Task: estimate the DFT-PBEsol result for Hf2Zr2CN3 (space group P-6m2).
Answer: density of states within about 0.2 eV of the Fermi energy 0.258 states/eV per atom

Q: What does DFT-PBEsol give for erbium cobalt silver boride (ErCoAgB<sub>2</sub>) (space group I-4m2, #119)?
A: The density of states within about 0.2 eV of the Fermi energy is 2.202 states/eV per atom, the near-E<sub>F</sub> spin polarization is -65.18 % and the largest local spin magnetic moment μ<sub>spin</sub> is 2.605 μ_B.